- baddeleyite (zirconia), Nb dopant on a Zr site (NbZr), charge -1, spin 1, about C1 symmetry, nucleus: Zr with 7 O at 2.05 to 2.29 Å, 3.43 Å from the atom with the most spin: PBEsol on HSE06 geometries (remark: hardly checked against measurements for such a metal; the isotropic part lacks core polarization) anisotropic component (A∥ − A$_{iso}$)/2 of the ⁹¹Zr hyperfine tensor 0.16 MHz